Computed values

Task: estimate the r²SCAN+D4+SOC result for a (0 0 1) slab of CsRb4Br5 [No. 71] (film 12.2 angstroms in thickness) (remark: doubtful: it includes the strain energy of another functional's geometry).
Answer: surface energy σ 0.25 J m-2